Computed values

We ran DFT-r2SCAN on SrPt2ZnAl (I-4m2) and found that its formation energy is -0.90 eV/atom.
When V2Ru5Ge (Pbam) is calculated with DFT-r2SCAN, the formation energy is -0.29 eV/atom.
When rhombohedral Y-Ni-Cu-Al compound YNiCuAl (R3m) is calculated with DFT-r2SCAN, the formation energy is -0.46 eV/atom.
When cubic Y-Mg-Ni compound Y4MgNi (F-43m) is calculated with DFT-r2SCAN, the formation energy is -0.18 eV/atom.
When K3Tl2O4 (C2/c) is calculated with DFT-r2SCAN, the formation energy is -1.10 eV/atom.
We ran DFT-r2SCAN on cubic HfRu3C (hafnium ruthenium carbide) (Pm-3m) and found that its formation energy is -0.40 eV/atom.
We ran DFT-r2SCAN on orthorhombic KAlH2 (potassium aluminum hydride) (Cmcm) and found that its formation energy is -0.25 eV/atom.
When cubic Rh3BiH (rhodium bismuth hydride) (Pm-3m) is calculated with DFT-r2SCAN, the formation energy is -0.09 eV/atom.
When MgNiAl (Pnma) is calculated with DFT-r2SCAN, the formation energy is -0.32 eV/atom.
When rhombohedral V2RhC (vanadium rhodium carbide) (R3m) is calculated with DFT-r2SCAN, the formation energy is -0.53 eV/atom.
We ran r²SCAN+rVV10 on tetragonal La2SbN (P4/nmm) and found that its formation energy is -1.61 eV/atom.
When Zn2SiO5 (Imm2) is calculated with DFT-r2SCAN, the formation energy is -1.87 eV/atom.
When orthorhombic NbSi (niobium silicide) (Cmcm) is calculated with DFT-r2SCAN, the formation energy is -0.61 eV/atom.
We ran DFT-r2SCAN on monoclinic SrVF7 (strontium vanadium fluoride) (P2_1/m) and found that its formation energy is -3.34 eV/atom.
When monoclinic HoCrO4Br (C2/m) is calculated with DFT-r2SCAN, the formation energy is -2.45 eV/atom.
We ran r²SCAN+rVV10 on triclinic C8H6CrO4 (P-1) and found that its formation energy is -0.35 eV/atom.
We ran r²SCAN+rVV10 on trigonal HoInSnCl6 (holmium indium tin chloride) (P312) and found that its formation energy is -1.79 eV/atom.
When orthorhombic Eu5Cd2Sb5O (Cmcm) is calculated with r²SCAN+rVV10, the formation energy is -1.32 eV/atom.
When triclinic K9Y3Si12O32F2 (P-1) is calculated with DFT-r2SCAN, the formation energy is -3.04 eV/atom.
When Y2ZrCo2 (Immm) is calculated with DFT-r2SCAN, the formation energy is -0.07 eV/atom.
When tetragonal Ag2MgInSe4 (silver magnesium indium selenide) (I-4) is calculated with r²SCAN+rVV10, the formation energy is -0.55 eV/atom.
We ran DFT-r2SCAN on orthorhombic Sr-Rh-Zn compound Sr3Rh3Zn (Cmcm) and found that its formation energy is -0.35 eV/atom.
When BaAg6Sn6 (Immm) is calculated with DFT-r2SCAN, the formation energy is -0.09 eV/atom.
We ran DFT-r2SCAN on rhombohedral Li3Pu3TaS8 (lithium plutonium tantalum sulfide) (R-3m) and found that its formation energy is -1.74 eV/atom.
When FeSb2F12 (P-1) is calculated with r²SCAN+U+rVV10, the formation energy is -2.50 eV/atom.
When orthorhombic RuI3Cl (Cmcm) is calculated with r²SCAN+rVV10, the formation energy is -0.27 eV/atom.
We ran DFT-r2SCAN on Sc3Cu3Sb4 (I-43d) and found that its formation energy is -0.62 eV/atom.
When monoclinic TlCr2Cl6 (thallium chromium chloride) (P2_1/m) is calculated with r²SCAN+U+rVV10, the formation energy is -1.31 eV/atom.
We ran r²SCAN+rVV10 on monoclinic Rb2MnNp2Te6 (rubidium manganese neptunium telluride) (C2/m) and found that its formation energy is -1.06 eV/atom.
When RaSrTa2O7 (Immm) is calculated with DFT-r2SCAN, the formation energy is -3.30 eV/atom.
We ran r²SCAN+U on KUCl6 (C2) and found that its formation energy is -1.99 eV/atom.
We ran r²SCAN+rVV10 on BaLaAgTeSe2 (Cmcm) and found that its formation energy is -1.73 eV/atom.